First-principles data

PdTaZn2 (P4/mmm) by HSE06 -> density of states within about 0.2 eV of the Fermi level 0.286 states/eV per atom, mean Fermi velocity 6.959 10⁵ m/s
Al5PSb4 (Cm), point defect As_P, 1 in every 5 substituted by LDA (remark: doubtful: it includes the strain energy of another functional's geometry) -> substitution energy 0.1 eV